amorphous indium gallium zinc oxide with an atomic ratio of In:Ga:Zn = 10:1:1, In atom (bonded to 6 O at 2.13 to 2.42 Å), defect-free, quenched sample 6 / HSE06 on r2SCAN geometries (remark: such values missed their lab check, which had only other elements; a learned potential made the glass) / quadrupole coupling constant C_Q of ¹¹⁵In -189 MHz
gold (Au) (space group Fm-3m, #225), Ir replacing Au at the coherent twin interface with (111) twin plane / r2SCAN (VASP) / relaxation volume far from the fault -5.2 Å3
monoclinic hafnia, Lu-for-Hf substitution, charge 0, spin 1/2, about C1 symmetry, nucleus: O with 2 Hf at 2.11 to 2.21 Å and 1 Lu at 2.25 Å, with the most spin / HSE06 (remark: a lower, rearranged state exists) / smallest-magnitude principal value of the ¹⁷O hyperfine tensor 75.2 MHz / ¹⁷O HFC principal value Aii (second largest in magnitude) 76.1 MHz / ¹⁷O principal hyperfine coupling constant (largest in magnitude) -282 MHz / core contribution to the ¹⁷O Fermi contact term 101 MHz
Re cluster of 5 atoms on β-Si3N4(10-10) carrying 4.5 NH2/nm² and 4.5 NH/nm², lowest flat-lying form / r2SCAN+rVV10 / r_min(Re-Re) within the cluster 2.25 Å / shortest bond length to surface N 2.27 Å / Q_Bader of the cluster 0.00 e / ms of the cluster (Hirshfeld, net) 2.6 μ_B / metal–support adhesion energy of the whole cluster, with the free cluster held in its adsorbed shape (positive if bound) 4.25 eV
gallium antimonide-I, O-for-Sb substitution, charge -1, O relaxed off the site, no free-carrier scattering / r2SCAN + T-matrix and Boltzmann transport (remark: this method missed its lab check on dopants that give free carriers; the defect's scattering is probably a little low) / defect density required to reduce the lattice thermal conductivity by 10% at room temperature 2.8e+18 per cm³ / defect density required to reduce the lattice thermal conductivity by 50% at room temperature 3.9e+19 per cm³
isolated Rh atom dissolved in a-SiOₓ of composition x = 1.75, Fermi level at mid-gap / PBEsol on r2SCAN geometries (remark: not checked against measurements; the glass is a bond-switching model) / ground-state charge state 0.00 e
a-InGaZnO4 functionalized with OH at 6.9 groups/nm², C atom (in C2H6GaO; bonded to 2 H, C and Ga) of the adsorbed product of the step O-GaEt2* + H2O → O-GaEt(OH)* + C2H6 (earlier: GaEt3 binds at O-H and loses Et as C2H6), coverage 0.86 per nm² / r2SCAN ΔSCF on r2SCAN+rVV10 geometries (remark: not checked against measurements; one small patch, and a learned potential made the glass; the surface is metastable, as it has a lower form; the product may have lower forms) / C 1s XPS binding-energy shift relative to C bonded to 2 H, C and Ga in gas-phase TEG -0.68 eV / initial-state contribution to the C 1s core-level shift relative to C bonded to 2 H, C and Ga in gas-phase GaEt3 0.15 eV
titanium trialuminide (TiAl3) (space group I4/mmm, #139), V_Ti–I complex / r2SCAN (remark: not checked against measurements; the lowest interstitial has a host atom off its site, which may take a high barrier to reach; a lower, broken-up form of the interstitial isn't counted) / log10 of the vacancy concentration per host atom required to trap 50% of the I at 100 °C -43.6 / log10 of the vacancy concentration per host atom required to trap 50% of the I at 400 °C -24.6 / log10 of the vacancy concentration per host atom required to trap 50% of the I at 800 °C -15.8
amorphous gallium zinc oxide with an atomic Ga:Zn ratio of 1:2, O atom (bonded to 4 Zn; 3.22 Å from the defect) at an O vacancy holding one H (charge +1; as H on metal; the missing O was bonded to 1 Ga and 3 Zn; nearest metals Zn at 1.7 Å, Zn at 2.3 Å, Zn at 2.5 Å, Zn at 2.6 Å and Ga at 3.3 Å) / LAK on r2SCAN geometries (remark: such values missed their lab check; a learned potential made the glass; includes a lasting rearrangement of the glass) / electric quadrupole coupling constant C_Q of the O-17 nucleus -2.08 MHz
(101) surface of α-cristobalite SiO2 with a single-silanol density of 4.9 nm⁻², C atom (bonded to H, 2 C and Sc; C-C 1.42 to 1.43 Å, C-Sc 2.44 Å) of intact adsorbed Sc(MeCp)3, coverage 0.61 per nm² / r2SCAN on r2SCAN+rVV10 geometries (remark: partly dissociated, with a bond stretched by over 18%) / ground-state QTAIM charge of C -0.28 e / QTAIM charge of C in the presence of the core hole, including the hole's charge -1.32 e / Bader electron gain ΔN of the adsorbate in response to core ionization (overestimates the transferred charge) 0.07
(100) face of bare copper, ordered monolayer of the sulfonic acid C4H10O3S (R-SO3H → RSO3* + ½ H2, R = butyl), 4.51 molecules per nm², 2 per cell / r2SCAN+rVV10 on rev-vdW-DF2 geometries (remark: this kind of calculation missed its lab check; such changes were mostly too negative) / work function shift ΔΦ on coating -1.23 eV
CO dissociation (CO* → C* + O*) on Rh(211) with atomic carbon preadsorbed at 5.6 nm⁻², 1.07 nm² cell / rev-vdW-DF2 (remark: the layer has a lower arrangement that the search missed; the layer rearranges into a lower form than its reference) / C-O bond length in the transition state (breaking bond) 2.16 Å / magnitude of the imaginary vibrational wavenumber at the saddle point, slab kept rigid 254 cm-1 / net adsorbate charge at the transition state from Bader analysis -0.92 e / E_ZPE(TS) − E_ZPE(IS) -0.05 eV
molybdenum mononitride (MoN) (space group Pnma, #62), C interstitial defect, most stable site, C taken from diamond / RPBE on rescaled r2SCAN geometries (remark: not checked against measurements; the defect's cell may have distorted, which slightly raises its energy) / E_sol (no ZPE) 3.06 eV
hexagonal lanthana, pair made of a Hf-for-La substitution and the O vacancy, charge -3, spin 1, on the O site with 4 La at a mean 2.39 Å, about Cs symmetry, nucleus: La with 6 O at 2.40 to 3.03 Å, 3.69 Å from the atom with the most spin, mean of 2 alike / HSE06 (remark: the ground state is unsure) / ∫(ρ↑ − ρ↓) dV over the atom's Voronoi cell 0.334 electrons / s-orbital spin population in the atom's PAW sphere 0.005 electrons / p contribution to the site's PAW-sphere spin magnetisation 0.015 electrons / d contribution to the site's PAW-sphere spin magnetisation 0.124 electrons / f-orbital spin population in the atom's PAW sphere 0.014 electrons
alpha-aluminum oxide (space group R-3c, #167), Ir-for-Al substitution, charge -1, spin 1/2, about C1 symmetry, nucleus: O with 3 Al at 1.77 to 1.89 Å and 1 Ir at 2.20 Å, 2.2 Å from the atom with the most spin / r2SCAN on HSE06 geometries (remark: in a test radical the isotropic part was over 25% off the all-electron value) / a_iso(¹⁷O) -110 MHz / A_dip(¹⁷O) (A∥ = A_iso + 2A_dip) -17.1 MHz
Co at the coincidence interface of Ir(111) with Ti(0001), one solute atom per 1.02 nm², matched at 16:13 surface cells, rotated by 13.9°, Ti strained by 2.7% and 2.7% / r2SCAN (remark: not checked against measurements; an idealized interface, with no sites tried inside the Ti; the interface's composition is only metastable; a lower structure may exist) / impurity segregation energy from substitutional solution in bulk iridium, energetically most favourable site (negative if bound) -0.13 eV